First-principles data

ZnInGaO4 (space group R3m, rhombohedral), Mg dopant on an In site (MgIn), modeled as ordered, q = +1 defects at 1E20/cm³, no phonon scattering by electrons or holes by r2SCAN + T-matrix and Boltzmann transport (remark: this method missed its lab check on dopants that give free carriers; the defect's scattering is probably a little low; the real, disordered material conducts heat much less well) → phonon thermal conductivity parallel to the c-axis at T = 300 K 14.1 W/m-K